DFT results

Within LDA, CuAu-ordered GaSb0.5As0.5 (P-4m2, No. 115) ([110], [001] shear strain component = +1.12%) is found to have an E_strained − E_unstrained of 0.438 meV per atom and a stress in shear of 0.494 GPa.
Within PET-MAD-S 1.6 (machine-learned potential), alpha-NaVO3 (C2/c) (-2% biaxial strain in the (001) plane) is found to have an E_strained − E_unstrained of 2.058 meV per atom and a half-trace of the in-plane stress tensor (compression negative) of -1.285 GPa.
Within PBEsol, Te5Se7 (P1, No. 1) (-1% isotropic strain within the (001) plane) is found to have an E_strained − E_unstrained of 1.159 meV per atom and a half-trace of the in-plane stress tensor (compression negative) of -0.610 GPa.
Within r2SCAN, cubic calcium fluoride (-2% isotropic strain within the (001) plane) (remark: doubtful: it includes the strain energy of another functional's geometry) is found to have an E_strained − E_unstrained of 7.545 meV per atom.
Within SevenNet-l3i5 (machine-learned potential), Co2PtNiSi4 (Pm, No. 6) (uniaxial strain ε = -1.2% along [010]) is found to have an E_strained − E_unstrained of 0.296 meV per atom and a longitudinal stress in uniaxial tension (+) or compression (−) of -0.629 GPa.
Within PBEsol, GeSi2 (C2/m) (-4.5% biaxial strain in the (001) plane, other dimensions held) (remark: doubtful) is found to have an E_strained − E_unstrained of 65.34 meV per atom.
ε-tantalum nitride (P-62m, No. 189) (uniaxial strain ε = +0.8% along [0001]) was studied in MACE-MPA-0 (machine-learned potential), where its E_strained − E_unstrained equals 0.801 meV per atom and its longitudinal stress in uniaxial tension (+) or compression (−) equals 2.860 GPa.
TaPt3S6Se2 (P2/m) (+2% biaxial strain in the (100) plane) was studied in PBE+D3(BJ), where its E_strained − E_unstrained equals 6.660 meV per atom and its half-trace of the in-plane stress tensor (compression negative) equals 2.973 GPa.
Within Stillinger-Weber (force field), 24R-zinc sulphide (uniaxial strain ε = -1% along [0001]) is found to have an E_strained − E_unstrained of 0.414 meV per atom and a longitudinal stress in uniaxial tension (+) or compression (−) of -0.711 GPa.
Within PBEsol, IGZO (InGaZnO4) (R3m, No. 160) ([0001], [1-100] shear strain component = +2.25%) is found to have an E_strained − E_unstrained of 1.122 meV per atom and a stress in shear of 1.339 GPa.
Sn2Ge5Si5 (P3m1, No. 156) (uniaxial strain ε = +2% along [11-20]) was studied in MACE-MPA-0 (machine-learned potential), where its E_strained − E_unstrained equals 2.493 meV per atom and its longitudinal stress in uniaxial tension (+) or compression (−) equals 1.657 GPa.
Within PBE, perovskite Ti3AlN (uniaxial strain ε = +1.5% along [110]) is found to have an E_strained − E_unstrained of 0.845 meV per atom and a longitudinal stress in uniaxial tension (+) or compression (−) of 1.286 GPa.
Within LDA, InGaAs2 (P3m1) (+1.5% biaxial strain in the (11-20) plane) is found to have an E_strained − E_unstrained of 4.402 meV per atom and a half-trace of the in-plane stress tensor (compression negative) of 1.913 GPa.
Within PBEsol, PbSnS2 (Cm) (-3% biaxial strain in the (010) plane) is found to have an E_strained − E_unstrained of 16.59 meV per atom and a half-trace of the in-plane stress tensor (compression negative) of -3.573 GPa.
Within PET-OMAD-S (machine-learned potential), Co3NiSi8 (Pm-3m) (-4.5% biaxial strain in the (110) plane) is found to have an E_strained − E_unstrained of 58.80 meV per atom and a half-trace of the in-plane stress tensor (compression negative) of -18.40 GPa.
Within PBE, alpha-quartz silica (P3_221, No. 154) (-2% isotropic strain within the (0001) plane) is found to have an E_strained − E_unstrained of 3.346 meV per atom and a half-trace of the in-plane stress tensor (compression negative) of -1.687 GPa.
Within MACE-MPA-0 (machine-learned potential), BaCo2As2 (I4/mmm, No. 139) (+1.5% isotropic strain within the (001) plane) is found to have an E_strained − E_unstrained of 2.419 meV per atom and a half-trace of the in-plane stress tensor (compression negative) of 1.176 GPa.
half-Heusler TaFeSb (uniaxial strain ε = -3% along [110]) was studied in CHGNet 0.3.0 (machine-learned potential), where its E_strained − E_unstrained equals 0.678 meV per atom and its longitudinal stress in uniaxial tension (+) or compression (−) equals -0.203 GPa.
titanium orthosilicate (TiSiO4) (Cmmm, No. 65) (+2% isotropic strain within the (001) plane) was studied in r2SCAN, where its E_strained − E_unstrained equals 9.533 meV per atom and its half-trace of the in-plane stress tensor (compression negative) equals 8.532 GPa.
rock-salt lead telluride (+2% isotropic strain within the (001) plane) was studied in GFN1-xTB (tight binding), where its E_strained − E_unstrained equals 21.71 meV per atom and its half-trace of the in-plane stress tensor (compression negative) equals 5.441 GPa.
Within PET-OMat-S (machine-learned potential), ZrTa5C6 (P-3m1, No. 164) (uniaxial strain ε = +1% along [11-20]) is found to have an E_strained − E_unstrained of 1.458 meV per atom and a longitudinal stress in uniaxial tension (+) or compression (−) of 4.063 GPa.
Within MACE-MPA-0 (machine-learned potential), chalcopyrite copper gallium diselenide (I-42d, No. 122) (uniaxial strain ε = +0.5% along [110]) is found to have an E_strained − E_unstrained of 0.124 meV per atom and a longitudinal stress in uniaxial tension (+) or compression (−) of 0.349 GPa.
stannite-type silver zinc tin sulfide (+2.4% biaxial strain parallel to (100), zero out-of-plane strain) was studied in PET-OMAD-S (machine-learned potential), where its E_strained − E_unstrained equals 10.34 meV per atom and its half-trace of the in-plane stress tensor (compression negative) equals 2.929 GPa.
Within PET-OMat-S (machine-learned potential), ordered Ga0.5Al0.5N (P3m1, No. 156) (+3% isotropic strain within the (0001) plane) is found to have an E_strained − E_unstrained of 24.88 meV per atom and a half-trace of the in-plane stress tensor (compression negative) of 11.28 GPa.
alpha-lithium oxide (+3.6% biaxial strain parallel to (001), zero out-of-plane strain) was studied in PBE, where its E_strained − E_unstrained equals 12.77 meV per atom and its half-trace of the in-plane stress tensor (compression negative) equals 7.009 GPa.
Within Stillinger-Weber (force field), Cd4SSeTe2 (Pm) (+1% uniaxial strain along [010]) is found to have an E_strained − E_unstrained of 0.597 meV per atom and a longitudinal stress in uniaxial tension (+) or compression (−) of 0.655 GPa.
shandite-type Co3Sn2S2 (+1.5% isotropic strain within the (10-10) plane) was studied in MACE-MPA-0 (machine-learned potential), where its E_strained − E_unstrained equals 4.273 meV per atom and its half-trace of the in-plane stress tensor (compression negative) equals 2.810 GPa.
Sc2ZnPb (P4/mmm) (+4.5% uniaxial strain along [100], other dimensions held) was studied in PET-OMat-S (machine-learned potential), where its E_strained − E_unstrained equals 9.319 meV per atom and its longitudinal stress in uniaxial tension (+) or compression (−) equals 2.876 GPa.
Na2PtH4 (I4/mmm, No. 139) (+3% isotropic strain within the (100) plane) was studied in PBEsol, where its E_strained − E_unstrained equals 3.506 meV per atom and its half-trace of the in-plane stress tensor (compression negative) equals 1.552 GPa.
dicalcium germanide (Ca2Ge) (Pnma, No. 62) (-1.5% biaxial strain parallel to (001), zero out-of-plane strain) was studied in PET-MAD-S 1.6+D3(BJ) (machine-learned potential), where its E_strained − E_unstrained equals 3.398 meV per atom and its half-trace of the in-plane stress tensor (compression negative) equals -1.387 GPa.
BaAg2ZrTe4 (Cmm2, No. 35) ([100] axis strained by +3%, remaining dimensions unchanged) was studied in PBE, where its E_strained − E_unstrained equals 3.708 meV per atom and its longitudinal stress in uniaxial tension (+) or compression (−) equals 1.094 GPa.
Ge2SiN4 (P21/m) (-1.5% biaxial strain in the (001) plane) was studied in SevenNet-0 (machine-learned potential), where its E_strained − E_unstrained equals 5.713 meV per atom and its half-trace of the in-plane stress tensor (compression negative) equals -5.217 GPa.